DFT-r2SCAN gives N_O + H near the interface of amorphous Al<sub>2</sub>O<sub>3</sub> on amorphous InGa<sub>3</sub>Zn<sub>2</sub>O<sub>8</sub> (depth in a-InGa<sub>3</sub>Zn<sub>2</sub>O<sub>8</sub> = 6.3 Å, relative to interface 1) (remark: one site in one model; shallow levels aren't counted; the passivant doesn't stay bonded at the defect; includes a wider rearrangement of the stack; a more oxidized form may be more stable) a q(E<sub>F</sub> = E<sub>VBM</sub>), a-InGa<sub>3</sub>Zn<sub>2</sub>O<sub>8</sub> of 6 e and a stable charge state with the Fermi level at the conduction band minimum of a-InGa<sub>3</sub>Zn<sub>2</sub>O<sub>8</sub> of 0.00 e.
DFT-r2SCAN gives N_O + H near the interface of amorphous HfO<sub>2</sub> on amorphous InGa<sub>3</sub>Zn<sub>2</sub>O<sub>8</sub> (depth in a-InGa<sub>3</sub>Zn<sub>2</sub>O<sub>8</sub> = 2.3 Å, relative to interface 1) (remark: one site in one model; shallow levels aren't counted; the passivant doesn't stay bonded at the defect; includes a wider rearrangement of the stack; a more oxidized form may be more stable; its depth differs with its charge) a q(E<sub>F</sub> = E<sub>VBM</sub>), a-InGa<sub>3</sub>Zn<sub>2</sub>O<sub>8</sub> of 6 e and a stable charge state with the Fermi level at the conduction band minimum of a-InGa<sub>3</sub>Zn<sub>2</sub>O<sub>8</sub> of 0.00 e.